gaseous Mo(CO)4(SMe2)⁺, doublet, cation of: tetracarbonyl(dimethyl sulfide)molybdenum by ωB97X-D3(BJ) => θ_max(C–Mo–S) 173 °